First-principles data

[r2SCANh, of the electrons alone, at long wavelengths] LaAgTi2O6 (R3, rhombohedral): Δn = 0.070, optical index n = 2.409
[r2SCAN+rVV10] Tl6Ti2O6S (C2/m, monoclinic): total magnetic moment per atom = 0.00 μB per atom
[r2SCAN+U] Mg30ZnCrO32 (P4/mmm, tetragonal) (remark: the magnetic order is undecided): largest atom-resolved magnetic moment = 3.16 μ_B, μ0M = 0.08 T, FM stabilisation energy against the most favourable competing order = 0.0 meV per magnetic atom
[r2SCAN] Cs3Bi2V3O12 (Cc, monoclinic): total magnetic moment per atom = 0.00 μB per atom
[r2SCAN+rVV10] CuBeAuSiTe4 (I-4, tetragonal), temperature: 300: c-axis phonon thermal conductivity κph at T = 300 K (Boltzmann transport equation, r²SCAN meta-GGA) = 1.43 W m-1 K-1
[r2SCAN] Ba3V2Se8 (I-43d): shear modulus = 11 GPa, Young's modulus E = 27 GPa
[r2SCAN] Au2S (Pn-3m, cubic), (110) facet: ionization potential (IP) = 5.94 eV
[r2SCAN+rVV10] ordered Hg0.5Zn0.5Se (I-42d, tetragonal), temperature: 300: c-axis phonon thermal conductivity κph at T = 300 K (Boltzmann transport equation, r²SCAN meta-GGA) = 0.93 W m-1 K-1